formula, space group, method, volume per atom [Å³ per atom]
Al16Zn8Li16Se37S2, "P1, No. 1", DFT (r2SCAN), 23.0